Calculated properties

- Mg2ZnTe3 (Cc), interstitial F: r²SCAN+rVV10 volume change on inserting one F atom -4.0 Å³, total magnetic moment of the cell with one extra F atom relative to the pristine cell 0.00 μ_B
- barium strontium oxide BaSrO₂ (#166), F interstitial defect (Fᵢ): r²SCAN volume change on inserting one F atom 16.0 Å³, total magnetic moment of the cell with one extra F atom relative to the pristine cell 1 μ_B